Computed values

I41md TaP(001) on Fm-3m Pt(111)
functional: r2SCAN+rVV10
remark: the work of separation and contact potential missed their lab checks
ideal work of separation (W_sep): 4.32 J/m^2

Re(0001) deposited on ζ-Fe2N-structured Mo2C(101)
functional: r2SCAN+rVV10
separation work: 4.35 J/m^2
metal–substrate work of adhesion Wa (not exceeding 2σ_metal): 4.35 J/m^2
Young's contact angle: 67 °

tetragonal NbP(001) deposited on cubic SrTiO3(110)
functional: r2SCAN+rVV10
remark: this method failed a lab check: work of separation
ideal work of separation (W_sep): 1.06 J/m^2

tetragonal La2O2Te(102) deposited on cubic Cu3NbSe4(100)
functional: r2SCAN+rVV10
ideal work of separation (W_sep): 0.69 J/m^2
interface dipole Δ: -1.46 eV

hexagonal WN(10-12) deposited on orthorhombic ZrPtGe(100)
functional: r2SCAN+rVV10
remark: the work of separation and contact potential missed their lab checks
ideal work of separation (W_sep): 3.86 J/m^2
work function of WN minus that of ZrPtGe: 1.04 eV

orthorhombic Ag3Sn(100) deposited on hexagonal SrTa4O11(11-20)
functional: r2SCAN+rVV10
remark: this method failed a lab check: work of separation
ideal work of separation (W_sep): 0.52 J/m^2

cubic InP(100) deposited on tetragonal AlGaAs2(001) [zincblende (100)], coincidence cell 4
functional: r2SCAN+rVV10
ideal work of adhesion: 2.49 J/m^2

La(001) deposited on ζ-Fe2N-structured Mo2C(101)
functional: r2SCAN+rVV10
remark: this method failed its lab check
separation work: 3.22 J/m^2
metal–substrate work of adhesion Wa (not exceeding 2σ_metal): 1.78 J/m^2
Young's contact angle: 0 °

tetragonal NbP(001) deposited on tetragonal Nb4N5(001)
functional: r2SCAN+rVV10
remark: the work of separation and contact potential missed their lab checks
ideal work of separation (W_sep): 1.72 J/m^2
work function of NbP minus that of Nb4N5: 1.47 eV

cubic Cu3NbS4(110) deposited on orthorhombic LaFeO3(100)
functional: r2SCAN+rVV10
ideal work of separation (W_sep): 1.03 J/m^2
interface dipole Δ: 2.15 eV

cubic VN(100) deposited on cubic NiO(100)
functional: r2SCAN+rVV10
remark: this method failed a lab check: work of separation
ideal work of separation (W_sep): 3.19 J/m^2

tetragonal TaAs(101) deposited on cubic Y3Al5O12(110)
functional: r2SCAN+rVV10
remark: this method failed a lab check: work of separation
ideal work of separation (W_sep): 1.73 J/m^2

cubic NdB6(111) deposited on tetragonal NbAs(001)
functional: r2SCAN+rVV10
remark: the work of separation and contact potential missed their lab checks
ideal work of separation (W_sep): 1.21 J/m^2
work function of NdB6 minus that of NbAs: -0.31 eV

cubic Nb(110) deposited on hexagonal Pd2Si(10-10)
functional: r2SCAN+rVV10
ideal work of separation (W_sep): 3.84 J/m^2
minimum distance across the interface d_min: 2.57 Å
work function of Nb minus that of Pd2Si: -0.03 eV

Au(001) deposited on SiO2(111) (α-cristobalite type)
functional: r2SCAN+rVV10
remark: this method failed a lab check: a work of adhesion's change between two substrates
separation work: 0.27 J/m^2
metal–substrate work of adhesion Wa (not exceeding 2σ_metal): 0.27 J/m^2
Young's contact angle: 143 °
experiment: Au on SiO2: work of adhesion = 0.246 J/m² (1373 K, liquid metal, in high vacuum, sessile drop)

P-43m Cu3VS4(100) on Fm-3m MnSe(100)
functional: r2SCAN+rVV10
ideal work of separation (W_sep): 0.79 J/m^2
interface dipole Δ: 0.53 eV

cubic Cu3TaTe4(100) deposited on cubic AlP(100)
functional: r2SCAN+rVV10
ideal work of separation (W_sep): 0.59 J/m^2
interface dipole Δ: -0.46 eV

cubic GaP(100) deposited on tetragonal InGaP2(001) [zincblende (100)], coincidence cell 3
functional: r2SCAN+rVV10
ideal work of adhesion: 2.72 J/m^2

tetragonal HfSiS(001) deposited on cubic Bi4Si3O12(100)
functional: r2SCAN+rVV10
remark: this method failed a lab check: work of separation
ideal work of separation (W_sep): 0.70 J/m^2

hexagonal AuSn(10-11) deposited on cubic ZnTe(100)
functional: r2SCAN+rVV10
remark: this method failed a lab check: work of separation
ideal work of separation (W_sep): 0.57 J/m^2

I41md NbAs(001) on Fm-3m LaBi(100)
functional: r2SCAN+rVV10
remark: the work of separation and contact potential missed their lab checks
ideal work of separation (W_sep): 0.80 J/m^2
minimum distance across the interface d_min: 2.98 Å
work function of NbAs minus that of LaBi: 0.66 eV

cubic LaN(100) deposited on tetragonal AlInAs2(001) [zincblende (100)]
functional: r2SCAN+rVV10
ideal work of separation (W_sep): 1.44 J/m^2
minimum distance across the interface d_min: 1.85 Å

I41md NbP(001) on Pnma GeS(001)
functional: r2SCAN+rVV10
remark: this method failed a lab check: work of separation
ideal work of separation (W_sep): 1.09 J/m^2

tetragonal Ti5Si4(001) deposited on tetragonal NbP(001)
functional: r2SCAN+rVV10
remark: the work of separation and contact potential missed their lab checks
ideal work of separation (W_sep): 2.73 J/m^2
work function of Ti5Si4 minus that of NbP: -0.18 eV